Calculated properties

At the PBEsol ΔSCF on r²SCAN+rVV10 geometries level, an N atom (in C2H8NSi; bonded to 2 C and Si; accepting an H bond from O) of the adsorbed product of the step O-SiH(NMe2)2* → O-SiH2(NMe2)* + MeN=CH2 (earlier: SiH(NMe2)3 binds at O-H and loses NMe2 as HNMe2) on α-cristobalite SiO2(101) with 4.9 single silanols per nm² (coverage 0.61 per nm²) (remark: not checked against measurements; the product may have lower forms) shows a N 1s core-level shift (CLS) referenced to N with 2 C and one Si as bonded neighbors in the free tris(dimethylamino)silane (3DMAS) molecule of 1.05 eV.
According to transition-state theory on rev-vdW-DF2//r²SCAN+rVV10, tris(dimethylamino)silane adsorbed on a full inhibitor layer of (dimethylamino)trimethylsilane (bound by SiMe3(NMe2) → SiC5H14N* + ½ H2; 1.9 per nm²) on Ru (0001), bare (at a gas pressure of 10 Pa, in a 1.57 nm² simulation cell) (remark: not checked against measurements; with estimated vibrations) has a log₁₀ of the equilibrium fractional surface coverage of the undissociated molecule at 250 °C, reactions excluded of -10.3.
According to ωB97X-D3(BJ), the product complex of the gas-phase ligand exchange TaBr5 + Al(CH3)2Cl → TaBr4Cl + Al(CH3)2Br (singlet) has a Ta–Br distance (bond broken in the reaction) of 2.68 Å, a Mayer bond order of the Ta–Br bond broken in the reaction of 0.61, an Al–Cl distance (bond broken in the reaction) of 4.08 Å, a Mayer bond order of the Al–Cl bond broken in the reaction of 0.00, a d(Ta–Cl) for the bond formed by the reaction of 2.30 Å and a Ta-Cl MBO (bond formed on reaction) of 1.23.
According to r²SCAN, a Ga atom (neighbours O at 1.84, 1.85 and 1.93 Å; nearest metal Zn at 2.97 Å; 1.85 Å from the defect) with the most spin in its sphere at an O vacancy (charge +1; the missing O was bonded to 2 Ga and 2 Zn; nearest metals Ga at 1.9 Å, Zn at 2.4 Å, Zn at 2.4 Å, Ga at 2.7 Å and Ga at 3.5 Å) in amorphous In-Ga-Zn oxide (In:Ga:Zn = 1:3:6) (remark: a learned potential made the glass; this form is never the stable one in HSE06) has an atomic s spin population ρs in the PAW sphere of 0.127 electrons, a np↑ − np↓ within the atomic PAW sphere of 0.113 electrons and a l = 2 spin population in the atom's PAW augmentation sphere of 0.004 electrons.